Compound, Symmetry, Functional, Remark, Formation energy per atom [eV/atom]
B2NP, #51, PET-MAD-S 1.6+D3(BJ) (machine-learned potential), -, -0.30
Ti3Sb, #63, r2SCAN+rVV10, -, -0.43
LaYRu2CSi2, #8, PET-OMat-S (machine-learned potential), -, -0.74
Tl4IrS4, C2/m, MACE-MPA-0 (machine-learned potential), -, -0.21
Cu2CrSe4, #39, rev-vdW-DF2, -, -0.12
Ag3BiSe4, #12, PET-OMAD-S (machine-learned potential), -, -0.13
YCuC, P42/mmc, PET-OMat-S (machine-learned potential), -, -0.22
AuSn2Sb3, Cc, optB88-vdW, doubtful: it includes the strain energy of another functional's geometry, 0.10
Au2AgSb, #123, WC, doubtful: it includes the strain energy of another functional's geometry, 0.01
MgSn2Bi2, #36, GGA-PBEsol, -, -0.06
B4N3P, #38, PET-OMat-S (machine-learned potential), -, -0.59
Hg5ZnS3Se3, #156, r²SCAN, doubtful, -0.31